Within r2SCAN+rVV10, Au<sub>2</sub>S (No. 129) is found to have an average volume of gold atoms by Bader partitioning of 23.6 Å³ and an average volume of sulfur atoms by Bader partitioning of 20.1 Å³.

La<sub>2</sub>YGaO (No. 123) was studied in DFT (r2SCAN), where its average volume of lanthanum atoms by Bader partitioning equals 25.2 Å³, its average volume of yttrium atoms by Bader partitioning equals 19.6 Å³, its average volume of gallium atoms by Bader partitioning equals 36.7 Å³ and its average volume of oxygen atoms by Bader partitioning equals 12.2 Å³.